Computed values

4H-silicon carbide (space group No. 186), Sn dopant on a Si site, at the 2b position with 4 carbon neighbors averaging 1.89 Å away, atoms exchanged with the elements in their pure form
functional: rev-vdW-DF2 with HSE06 band edges
remark: not checked against measurements
formation energy with the Fermi level at midgap: 3.03 eV
lowest-formation-energy charge state at midgap: 0.00 e

InP (indium phosphide), Ni in an interstitial position, Δμi = 0 for all elements, relative to the elemental phases
functional: hybrid DFT (HSE06)
remark: a lower state may be missing; a hybrid suits this metal reservoir poorly; not checked against measurements
formation energy with the Fermi level at midgap: 0.85 eV
lowest-formation-energy charge state at midgap: 1 e
defect formation energy at the valence band maximum (q = +1): 0.14 eV
defect formation energy at the valence band maximum (q = 0): 1.19 eV